{"formula": "ReMnB8", "sg": "P2/m", "case": "in the unit cell of MnFeB8", "xc": "DFT (LDA)", "DOS near E_F (about ±0.2 eV) [states/eV per atom]": 0.211, "spin polarization around the Fermi energy [%]": -25.64, "largest local spin magnetic moment μ_spin [Bohr magnetons]": 0.441}
{"formula": "IrCuAl6", "sg": "P-6m2", "xc": "LAK", "DOS near E_F (about ±0.2 eV) [states/eV per atom]": 0.300}